Simulation summary

## manganese metal (Cmcm), neutral boron interstitial (B<sub>i</sub>), simulation box of 24 atoms
HSE12s results
density of states within about 0.4 eV of the Fermi energy: 0.683 states/eV per atom

## AgCu<sub>4</sub>Al<sub>3</sub> (P3m1), gold incorporated on the copper sublattice (AuCu) (next to 6 Al and 6 Cu), 6.25% Au-doped
r²SCAN results
density of states within about 0.4 eV of the Fermi energy: 0.276 states/eV per atom

## Hf<sub>2</sub>SnSe<sub>5</sub>Te (Cm), neutral missing selenium atom (VSe) (site 4 of 5), simulation box of 27 atoms
rVV10 results
density of states within about 0.4 eV of the Fermi energy: 0.363 states/eV per atom

## MoReSn<sub>2</sub>S<sub>8</sub> (P1)
HISS results
density of states within about 0.4 eV of the Fermi energy: 0.177 states/eV per atom

## Y8SiAs4S3 (R-3m), neutral As vacancy (site 1 of 2), 32-atom cell
GGA-PBEsol results
density of states within about 0.4 eV of the Fermi energy: 0.298 states/eV per atom

## Ta13W3 (Amm2), neutral O interstitial, 32-atom cell
N12 results
density of states within about 0.4 eV of the Fermi energy: 1.017 states/eV per atom

## La<sub>4</sub>Ir<sub>3</sub>Cu (Pmm2), neutral missing iridium atom (VIr) (site 1 of 3), simulation box of 32 atoms
r2SCAN+D3(BJ)-ATM results
density of states within about 0.4 eV of the Fermi energy: 0.610 states/eV per atom

## Au3Ag2Zn2 (C2/m), Mg substituting for Zn, 1 in 8
r²SCAN results
density of states within about 0.4 eV of the Fermi energy: 0.244 states/eV per atom